Calculations on the etch step (*Ge)SiBr3 + HF(g) → *GeH + SiBr3F(g) (HF breaking the last Si-Ge back bond) on Ge(111), with one H on each top Ge atom (1.25 nm² cell) with r²SCAN+rVV10 yield a Si-F distance at the transition state (a bond that the reaction forms) of 1.86 Å, a Ge-H distance at the transition state (a bond that the reaction forms) of 1.79 Å, a fluorine–hydrogen separation in the transition state for the bond that breaks of 1.24 Å, a silicon–germanium separation in the transition state for the bond that breaks of 2.74 Å and a lower bound for the imaginary wavenumber at the transition state of 946 cm-1.
With r²SCAN+rVV10, we obtain for the etch step (*O)2SiF2 + HF(g) + H2O(g) → (*O)SiF3 + *OH + H2O(g) (HF breaking the Si-O back bond, with H2O as the proton's relay; once the site has reacted with 2 HF) on bare α-quartz SiO2(0001) closed by siloxane bridges (simulation cell of 1.44 nm²) a Si-F distance at the transition state (a bond that the reaction forms) of 1.70 Å, an O-H bond length at the saddle point, shorter of two new bonds of 1.05 Å, a transition-state O-H distance, longer of the two bonds made of 2.04 Å, a fluorine–hydrogen separation in the transition state for the bond that breaks of 1.38 Å, an oxygen–hydrogen separation in the transition state for the bond that breaks of 0.98 Å and a silicon–oxygen separation in the transition state for the bond that breaks of 1.74 Å.